1. monoclinic HfO2 in P21/c, Sr on Hf's site next to Zr on Hf's site, charge -1, spin 1/2, about C1 symmetry, nucleus: Zr with 7 O at 1.94 to 2.29 Å, part of the defect, 3.84 Å from the atom with the most spin: DD-PBE0 on HSE06 geometries (remark: the isotropic part is numerically unsure by about 3 MHz; the isotropic part lacks core polarization) isotropic ⁹¹Zr hyperfine coupling a 0.09 MHz
2. formation of [Rh(NH2OH)(H2O)5]³⁺ from [Rh(H2O)6]³⁺ and NH2OH in water with loss of H2O, ligand, in any protonation state: hydroxylamine: ωB97M-V/SMD//B3LYP-D4 with 12 explicit outer waters (remark: this method missed its lab check; the method's mean absolute error on like measurements is 2.5 log units) log10 of the binding constant at 25 °C 8.8, standard Gibbs energy of reaction at 25 °C -50.1 kJ/mol
3. HfC in Fm-3m, Ru migration by the vacancy mechanism, on Hf's site, paired with a vacancy of Hf: RPBE on r2SCAN geometries (remark: not checked against measurements) solute-vacancy binding energy (positive if they attract) 1.13 eV
4. monoclinic ZrO2, point defect Hg_Zr, charge -1, spin 1/2, about C1 symmetry, nucleus: Zr with 7 O at 2.06 to 2.29 Å, 2.11 Å from the atom with the most spin: r2SCAN on HSE06 geometries (remark: this charge is never the stable one; the isotropic part lacks core polarization; in a test radical the isotropic part was over 25% off the all-electron value) axial ⁹¹Zr hyperfine coupling b (A∥ = a + 2b) -1.34 MHz
5. C54 TiSi2 with Ag substituted on Ti sites at the (113) twin boundary, substituted atom: Ti, distance to boundary plane: 3.5 Å, area per solute: 0.72 nm², axis convention: a < b < c: r2SCAN meta-GGA (remark: not checked against measurements) segregation energy from a substitutional site in bulk TiSi2 (negative if bound) -0.22 eV
6. α-cristobalite SiO2(101) with 4.9 single silanols per nm², band of the O-H stretch of OH bonded to Al (2 modes per cell) at the reacting site before the step Al-O-H* + Hf(NMe2)4 → Al-O-Hf(NMe2)3* + HNMe2 (earlier: AlMe3 monomer binds at O-H and loses Me as CH4, then H2O replaces the grafted group's Me with OH, releasing CH4 (twice)), 1.6 nm² cell: r2SCAN+rVV10 (remark: such values missed their lab check in r2SCAN+rVV10) harmonic wavenumber of the band's lowest mode 3880 cm-1, harmonic wavenumber of the band's highest mode 3895 cm-1
7. AlH(CH3)2* → Al(CH3)2* + H* on Al/Co-terminated CoAl(110) with 6.6 preadsorbed CH3 per nm², supercell area of 0.91 nm²: optB88-vdW//rev-vdW-DF2 (remark: this method puts whole depositions too far uphill; the layer rearranges into a higher form than its reference, and a lower one may exist; an adsorbed state may be short-lived) reaction energy (each species adsorbed separately) 0.05 eV
8. Zr_Hf substitutional defect in amorphous Hf41Si11N48, site average: r2SCAN meta-GGA (remark: not checked against measurements; a learned potential made the glass) substitution energy (against bulk Zr and bulk Hf) -0.07 eV
9. CHOH* → HCO* + H* on η2-CuAl(001) (Al/Cu-terminated, axis convention b < c < a): RPBE//rev-vdW-DF2 (remark: not checked against measurements) reaction energy (each species adsorbed separately) -0.60 eV
10. alpha-Al2O3, point defect Pt_Al, charge -1, spin 1, about C3 symmetry, nucleus: O with 3 Al at 1.81 to 1.95 Å and 1 Pt at 2.22 Å, 2.22 Å from the atom with the most spin, mean of 3 alike: DD-PBE0 on HSE06 geometries isotropic ¹⁷O hyperfine coupling a -40.2 MHz, axial ¹⁷O hyperfine coupling b (A∥ = a + 2b) -9.09 MHz, quadrupole coupling eQVzz/h of ¹⁷O 2.22 MHz, net spin on the atom (in its Voronoi cell) 0.101 electrons
11. amorphous In-Zn-O with In:Zn = 5:1, In atom (neighbours O at 2.13, 2.20, 2.23, 2.23, 2.28 and 2.39 Å; nearest metal Zn at 2.87 Å; 2.4 Å from the defect) at an O vacancy (charge +2; the missing O was bonded to 4 In; nearest metals In at 1.8 Å, In at 2.4 Å, In at 2.9 Å, In at 3.0 Å and Zn at 3.2 Å): LAK on r2SCAN geometries (remark: such values missed their lab check, which had only other elements; a learned potential made the glass) quadrupole coupling C_Q of ¹¹⁵In -221 MHz, field-gradient asymmetry η 0.44
12. amorphous In-Zn-O with In:Zn = 1:3, O atom (bonded to 3 In; 2.84 Å from the defect) at an O vacancy (charge 0; the missing O was bonded to 1 In and 3 Zn; nearest metals In at 1.7 Å, Zn at 1.8 Å, Zn at 2.1 Å, Zn at 2.5 Å and In at 3.3 Å): r2SCAN meta-GGA (remark: not checked against measurements; a learned potential made the glass; it may ionize in a larger cell; with the core hole its sign may differ) initial-state O 1s binding-energy shift (relative to its element's mean in the defect-free film) -0.82 eV, initial-state O 1s binding-energy shift (relative to the same atom without the defect) -0.02 eV
13. polar Pca2₁ HfO2 containing Sr on 6.25% of cation sites together with compensating O-site vacancies on 3.12% of O sites, (001) film, in-plane biaxial strain +2%, a single quasi-random Hf30Sr2O62 configuration: r2SCAN+rVV10 mean bond length of Sr 2.465 Å
14. clean MgO(100), C atom (in C4F5; bonded to 2 C and F; C-C 1.37 to 1.40 Å, C-F 1.42 Å) of reacted hexafluorobutadiene (split into C4F5 (on Mg and O) and F (on Mg)), coverage 0.71 × 10¹⁴ cm⁻²: r2SCAN+rVV10 (remark: other products may be lower) height above the adsorbate-free surface's top heavy atom 2.8 Å
15. In2O3 (Ia-3) doped with selenium to 9.5×10²⁰ cm⁻³ (3.12% of the indium sites), uncharged dopants in a regular array, each next to 6 oxygen atoms, r2SCAN lattice as before doping, point symmetry 1 at the dopant, SOC ignored: r2SCAN meta-GGA (remark: not checked against measurements; another form is close in energy, and other methods may prefer it; one dopant per cell can't show mixed charge states) number of free electrons per dopant 1
16. clean In0.5Ga0.5As(110), C atom (bonded to H, O and 2 C) of intact adsorbed iPrOH, coverage 0.69 × 10¹⁴ cm⁻²: r2SCAN on r2SCAN+rVV10 geometries (remark: the alloy is an ordered stand-in) Bader charge of C (ground state) 0.46 e, Bader charge of C (with the core hole, counting its charge) -0.59 e, adsorbate's gain of Bader electrons with the core hole (which overstates the charge transfer) 0.18